gaseous GeMe2, name: dimethylgermanium by CCSD(T)//ωB97X-D3(BJ) (remark: not checked against measurements; a structure keeps a stray imaginary mode) → first vertical ionization energy 8.39 eV, adiabatic ionization energy 7.96 eV, vertical electron affinity (VEA) 0.46 eV, adiabatic electron affinity 0.54 eV
gaseous Nb(NMe2), name: (dimethylamido)niobium by B2GP-PLYP-D3(BJ)//ωB97X-D3(BJ) (remark: not checked against measurements) → first vertical ionization energy 6.17 eV, adiabatic ionization energy 5.94 eV
gaseous ZrF(NMe2), name: (dimethylamido)fluorozirconium by CCSD(T)//ωB97X-D3(BJ) (remark: not checked against measurements; a ground state's spin is unsure) → first vertical ionization energy 6.36 eV, adiabatic ionization energy 6.04 eV, vertical electron affinity (VEA) 0.78 eV, adiabatic electron affinity 0.86 eV
gaseous Co(MeCp), name: (methylcyclopentadienyl)cobalt by B2GP-PLYP-D3(BJ)//ωB97X-D3(BJ) → first vertical ionization energy 6.88 eV
gaseous GeCl3(dmp), name: trichloro(3-dimethylaminopropyl)germane by PBE0-D3(BJ)//ωB97X-D3(BJ) (remark: not checked against measurements) → first vertical ionization energy 8.74 eV, adiabatic ionization energy 7.65 eV, adiabatic electron affinity 1.29 eV, anion vertical detachment energy 2.82 eV
gaseous SnCp(OH), name: (cyclopentadienyl)(hydroxo)tin by B2GP-PLYP-D3(BJ)//ωB97X-D3(BJ) (remark: not checked against measurements) → first vertical ionization energy 8.58 eV, adiabatic ionization energy 8.05 eV, vertical electron affinity (VEA) -0.02 eV, adiabatic electron affinity (rearranged anion) 0.48 eV, anion VDE (rearranged anion structure) 1.20 eV
gaseous Hf(NCO)4, name: tetrakis(isocyanato)hafnium by B2GP-PLYP-D3(BJ)//ωB97X-D3(BJ) (remark: not checked against measurements) → first vertical ionization energy 10.92 eV, adiabatic ionization energy 10.76 eV, vertical electron affinity (VEA) 0.58 eV, adiabatic electron affinity 1.20 eV, anion vertical detachment energy 2.57 eV
gaseous ZnMe(nBu), name: butyl(methyl)zinc by CCSD(T)//ωB97X-D3(BJ) → first vertical ionization energy 8.94 eV
gaseous HfBr2, name: hafnium dibromide by PBE0-D3(BJ)//ωB97X-D3(BJ) (remark: not checked against measurements) → first vertical ionization energy 7.94 eV, adiabatic ionization energy 7.29 eV, vertical electron affinity (VEA) 1.29 eV, adiabatic electron affinity 1.35 eV, anion vertical detachment energy 1.45 eV
gaseous CHCl2Br, name: bromodichloromethane by CCSD(T)//ωB97X-D3(BJ) → first vertical ionization energy 10.91 eV, adiabatic ionization energy 10.63 eV
gaseous SiH3(NiPr2), name: (diisopropylamino)silane (DIPAS) by PBE0-D3(BJ)//ωB97X-D3(BJ) (remark: not checked against measurements) → first vertical ionization energy 7.85 eV, adiabatic ionization energy 7.50 eV
gaseous [CuI]2, name: copper monoiodide dimer by r2SCAN-D4//ωB97X-D3(BJ) → first vertical ionization energy 8.32 eV
gaseous CF3CHF, name: 1,2,2,2-tetrafluoroethyl radical by PBE0-D3(BJ)//ωB97X-D3(BJ) (remark: not checked against measurements) → first vertical ionization energy 10.44 eV, vertical electron affinity (VEA) 0.52 eV, anion vertical detachment energy 2.21 eV
gaseous TiCl2(OH)2, name: dichlorodihydroxotitanium by CCSD(T)//ωB97X-D3(BJ) (remark: not checked against measurements) → first vertical ionization energy 11.29 eV, adiabatic ionization energy 10.63 eV, vertical electron affinity (VEA) 1.04 eV, adiabatic electron affinity 1.76 eV
gaseous Ti(SMe)4, name: tetrakis(methanethiolato)titanium by B2GP-PLYP-D3(BJ)//ωB97X-D3(BJ) (remark: not checked against measurements) → first vertical ionization energy 8.60 eV, ionization energy (adiabatic, cation rearranged) 7.94 eV, vertical electron affinity (VEA) 1.06 eV, adiabatic electron affinity 1.65 eV, anion vertical detachment energy 1.95 eV
gaseous GeH2, name: germylene by PBE0-D3(BJ)//ωB97X-D3(BJ) → first vertical ionization energy 9.42 eV